Calculated properties

Q: What does r²SCAN give for HfTiN2 (space group R-3m)?
A: The ρ_calc is 9.95 g cm⁻³, the signed distance to the hull of all other phases (positive above) is 41 meV/atom, the cohesion energy is 7.05 eV/atom and the density of states at the Fermi energy is 0.39 per eV per atom.

Task: estimate the r²SCAN+rVV10 result for Ba4GeAs4 (space group P-43n).
Answer: ρ_calc 5.09 g cm⁻³, signed distance to the hull of all other phases (positive above) -13 meV/atom and cohesion energy 4.01 eV/atom
When Ba4GeAs4 (P-43n) is measured, the density is 5.04 g/cm³ (single crystal, measured density).

Task: estimate the r²SCAN result for YVO2(SeO3)2 (space group P2_1/c).
Answer: ρ_calc 3.63 g cm⁻³, signed distance to the hull of all other phases (positive above) 11 meV/atom and cohesion energy 5.04 eV/atom
Measurements on YVO2(SeO3)2 (phase not stated) find a density of 4.571 g/cm³ (orthorhombic, space group Amb2 setting, X-ray diffraction).

Task: estimate the r²SCAN+rVV10 result for Ag2GeTeS2 (space group Imm2).
Answer: ρ_calc 5.35 g cm⁻³, signed distance to the hull of all other phases (positive above) 37 meV/atom and cohesion energy 3.38 eV/atom

Q: What does r²SCAN give for CaHfPt2 (space group Fm-3m)?
A: The ρ_calc is 13.28 g cm⁻³, the signed distance to the hull of all other phases (positive above) is 173 meV/atom, the cohesion energy is 5.88 eV/atom and the density of states at the Fermi energy is 0.50 per eV per atom.

Q: What does r²SCAN give for MnCo6Si (space group Amm2)?
A: The ρ_calc is 8.14 g cm⁻³, the signed distance to the hull of all other phases (positive above) is 76 meV/atom, the cohesion energy is 4.70 eV/atom and the density of states at the Fermi energy is 0.61 per eV per atom.

Task: estimate the r²SCAN+rVV10 result for MgCd3S4 (space group P-43m).
Answer: ρ_calc 4.18 g cm⁻³, signed distance to the hull of all other phases (positive above) 17 meV/atom and cohesion energy 3.25 eV/atom

Q: What does r²SCAN+rVV10 give for Li2B2S5 (space group Cmcm)?
A: The ρ_calc is 1.88 g cm⁻³, the signed distance to the hull of all other phases (positive above) is 30 meV/atom and the cohesion energy is 4.29 eV/atom.